Computed values

| Compound | Space group | Theory | Remark | Result |
|---|---|---|---|---|
| orthorhombic VRhIr4 | Cmmm, #65 | DFT (r2SCAN) | - | mean Bader basin volume (V) 8.5 Å³; mean Bader basin volume (Rh) 13.6 Å³; mean Bader basin volume (Ir) 15.3 Å³ |
| orthorhombic Cs4Hg2PbSn | Amm2, #38 | DFT (r2SCAN) | - | nearest neighbours (Hg–Sn) 2.78 Å; nearest neighbours (Hg–Pb) 2.85 Å; nearest neighbours (Cs–Hg) 3.93 Å |
| monoclinic Cu2CoTeO6 | C2/c, #15 | r²SCAN+U | - | log moment slope with log volume 0.08; hydrostatic bulk modulus 124 GPa |
| orthorhombic HfRuSi | Ima2, #46 | DFT (r2SCAN) | metallic, and in good metals electrons carry most of the heat | bulk over shear modulus 1.78; longitudinal sound speed 5.84 km/s; transverse sound speed 3.31 km/s; mean sound speed 3.68 km/s; Debye temperature 440 K; minimum lattice thermal conductivity 1.1 W/(m K) |
| orthorhombic SrMg2Cu | Cmcm, #63 | DFT (r2SCAN) | - | width of hyperbolic range 0.00 eV; mean interband ε2 from 800 to 2500 nm 33 |
| rhombohedral Sc6NpO12 | R-3, #148 | hybrid DFT (HSE06) | - | calculated least direct gap 4.04 eV |
| orthorhombic HgSO4 | Pmn21, #31 | r²SCAN shifted to the HSE06 gap | - | onset of direct absorption at 1 per μm 4.50 eV; calculated onset above band gap 1.31 eV; onset of direct absorption at 10 per μm 5.11 eV; direct absorption at 589 nm 0.00 per μm; efficiency of an ideal solar cell 0.5 μm thick by direct absorption 0.0 % |
| trigonal CaCd(OH)2Cl2 | P3m1, #156 | hybrid DFT (HSE06) | - | calculated band gap 4.9 eV |
| tetragonal BaAg2Bi2 | I4/mmm, #139 | r²SCAN+rVV10 | - | colour CIELAB (L*) 74; colour CIELAB (a*) -1; colour CIELAB (b*) -1; colour CIELAB (C*) 2 |
| C10H4ClNO2S2 | Pnma | r²SCAN+rVV10 | - | mean Bader basin volume (C) 8.9 Å³; mean Bader basin volume (H) 6.1 Å³; mean Bader basin volume (O) 16.7 Å³; mean Bader basin volume (N) 14.4 Å³; mean Bader basin volume (S) 20.4 Å³; mean Bader basin volume (Cl) 30.8 Å³ |
| tetragonal Na5Fe3F14 | P4/mnc, #128 | r²SCAN+U shifted to the HSE06 gap | - | refractive index at 589 nm (across c) 1.47; refractive index at 589 nm (along c) 1.49 |
| orthorhombic La3Cu2Al2 | Immm, #71 | DFT (r2SCAN) | - | resistivity times mean free path along worst axis 35.4 ×10⁻¹⁶ Ω m² |
| cubic Rb2NaInCl6 | Fm-3m, #225 | r²SCAN+rVV10 | - | mean Bader charge (Rb) 0.89 e; mean Bader charge (Na) 0.88 e; mean Bader charge (In) 1.77 e; mean Bader charge (Cl) -0.74 e |
| trigonal PbCrPaO6 | P312, #149 | DFT (r2SCAN) | - | mean Bader basin volume (Pb) 13.6 Å³; mean Bader basin volume (Cr) 7.7 Å³; mean Bader basin volume (Pa) 16.0 Å³; mean Bader basin volume (O) 13.2 Å³ |
| monoclinic C8H5NO6 | C2/c, #15 | r²SCAN+rVV10 | - | mean Bader basin volume (C) 9.2 Å³; mean Bader basin volume (H) 4.1 Å³; mean Bader basin volume (O) 15.7 Å³; mean Bader basin volume (N) 5.7 Å³ |
| orthorhombic Au3Zn4 | Immm, #71 | DFT (r2SCAN) | - | states at the Fermi level per eV per atom of its element (Au 5d) 0.062; states at the Fermi level per eV per atom of its element (Zn 3d) 0.005 |
| rhombohedral Sc8O3N5 | R-3m, #166 | DFT (r2SCAN) | - | resistivity times mean free path along worst axis 13.2 ×10⁻¹⁶ Ω m² |
| monoclinic K2Ho2PaS6 | C2/m, #12 | r²SCAN+rVV10 | 4f levels left out | calculated least direct gap 0.69 eV; calculated band gap with spin-orbit coupling 0.57 eV |
| tetragonal Ca2Pt4GeSi3 | P-4m2, #115 | DFT (r2SCAN) | metallic, and in good metals electrons carry most of the heat | bulk over shear modulus 4.53; longitudinal sound speed 4.28 km/s; transverse sound speed 1.77 km/s; mean sound speed 2.00 km/s; Debye temperature 229 K; minimum lattice thermal conductivity 0.64 W/(m K) |
| orthorhombic CaGaSb | Pnma, #62 | r²SCAN+rVV10 shifted to the HSE06 gap | - | refractive index at 589 nm (along a) 4.25; refractive index at 589 nm (along b) 5.20; refractive index at 589 nm (along c) 4.67 |
| monoclinic CaLaPtGe2 | C2/m, #12 | DFT (r2SCAN) | - | volume 24 Å³/atom |
| rhombohedral Ca2Mg3Pd | R-3m, #166 | DFT (r2SCAN) | - | field gradient Vzz (Mg) -0.56 ×10²¹ V/m²; field gradient's asymmetry (Mg) 0.10; quadrupole coupling size (Mg) 2.68 MHz; highest NQR line (Mg) 0.802 MHz |
| monoclinic CsRb3Cu2As2 | Pm, #6 | r²SCAN+rVV10 | - | elastic constant (C46) 4.8 GPa |
| rhombohedral NdOF | - | DFT (r2SCAN) | - | mean electron mass 1.20 m_e |